First-principles data

NiIn5 (I4/mcm) by MACE-MPA-0 (machine-learned potential) → θ_D^el 166.5 K